Computed values

Formula	Symmetry	Case	Functional	Remark	DOS within ~0.2 eV of EF [states/eV per atom]
Zr3NbN3	Cmcm	(001) surface, 6.9 Å film	HSE06	-	0.442
LaSc2Ga4	Immm, No. 71	(010) facet, 8.3 Å thick film	r2SCAN+SOC	-	0.839
Ca3PtAl3Sn2	-	(10-10)-cut slab, thickness ≈ 12 Å, indices referred to the ordered cell, Sr substituted for the outermost Ca	HSE06	-	0.360
Y3PSb2	I4/mmm	(100) surface, 10.5 Å film	r2SCAN+rVV10+SOC	doubtful	0.281
AgMnSe2	P-3m1	(11-20) surface, 3.8 Å film	r2SCAN+rVV10	doubtful	0.647
HfZr2CN2	I4/mmm, No. 139	(001) facet, 13.8 Å thick film	MS0	-	0.254
Mo5Pt4	I4/mmm, No. 139	-	HISS	-	0.568
WC-type ZrSe	-	(11-20) facet, 5.3 Å thick film	LDA	-	0.952
RuPt2Ni2Al5	P4mm	(110) surface, 8.5 Å film	r2SCAN+rVV10	-	0.429
NbCu2Zn3	P4/mmm, No. 123	(110) facet, 8.0 Å thick film	r2SCAN+SOC	-	0.427
Zr2O	P-3m1, No. 164	(11-20) facet, 6.5 Å thick film	PBEsol	-	0.816
VWCr2	Fm-3m	(110) surface, 8.3 Å film	PBEsol	-	0.910
NbSiSb	P4/nmm	(100) surface, 3.6 Å film	TASK	-	0.925
Sr6Rh2Ag	P-31m, No. 162	-	PBEsol	-	0.585
CaAlSi	I41md, No. 109	(100) facet, 12.6 Å thick film	HSE06	-	0.292
IrRhNi2Al4	P4/mmm	(110) surface, 10.4 Å film	r2SCAN	-	0.415
NbV4W5	P4/mmm, No. 123	-	r2SCAN+SOC	-	0.789
Pd5Ag3	Fmmm, No. 69	(110) facet, 9.1 Å thick film	r2SCAN	-	0.745
Mg5Hf3	P4/mmm, No. 123	(110) facet, 6.6 Å thick film	r2SCAN	-	0.901
La4Ag3Cu	P4/mmm, No. 123	(110) facet, 13.1 Å thick film	vdW-DF-C09	doubtful	1.117
Y4RuCu2Zn	R-3m, No. 166	(11-20) facet, 7.3 Å thick film	HSE06	-	0.645
Ba4Ag2N	-	(010)-cut slab, slab thickness of about 12 Å, surface indexed in the ordered cell	r2SCAN	-	0.834
NbMo2Se4Te2	Cm, No. 8	2D slab, 2 layers thick	rVV10	-	0.630
La2PtCuGe4	Amm2	(010) surface, 10.9 Å film	HSE06	-	0.323